DFT results

reaction of [Ru(C₆H₅N₃)(H₂O)₅]³⁺ with C₆H₅N₃ in water to yield [Ru(C₆H₅N₃)₂(H₂O)₄]³⁺ and H₂O, ligand, in any protonation state: benzotriazole | ωB97M-V/SMD//B3LYP-D4 with 12 explicit outer waters (remark: this method missed its lab check; the method's mean absolute error on like measurements is 2.5 log units; a structure keeps a stray imaginary mode) | log K for binding at 25 °C: 6.9 | standard molar Gibbs energy of reaction at 25 °C: -39.2 kJ mol⁻¹
aluminum nitride, Sr(Al), charge +1, spin 1, about Cs symmetry, nucleus: Al with 4 N at 1.85 to 1.94 Å, 1.94 Å from the atom with the most spin, mean of 2 alike | r2SCAN on HSE06 geometries | ²⁷Al nuclear quadrupole coupling constant (NQCC): 8.70 MHz | net spin within the atom's Voronoi cell: -0.002 electrons
HCOOH(ads) → COOH(ads) + H(ads) on Ru(10-15) with 1.2 nm⁻² of preadsorbed 2,3-dimethylbutadiene, 1.69 nm² cell, dmbd: 2,3-dimethylbutadiene | harmonic transition-state theory on r2SCAN+rVV10//rev-vdW-DF2 (remark: the same calculation in rev-vdW-DF2 missed its lab check on clean surfaces' barriers; an adsorbed state may be short-lived) | base-10 logarithm of the forward reaction rate constant in s⁻¹ at 200 °C: 7.6 | base-10 logarithm of the forward reaction rate constant in s⁻¹ at 300 °C: 8.5 | base-10 logarithm of the forward reaction rate constant in s⁻¹ at 400 °C: 9.2
magnesia, Tc(Mg), total magnetic moment 3 μB for q = +2 and 2 μB for q = +1 | r²SCAN | mass-weighted atomic displacement between the relaxed +2 and +1 charge states: 1.03 amu^½ Å | largest atom displacement on changing charge state, +2/+1: 0.09 Å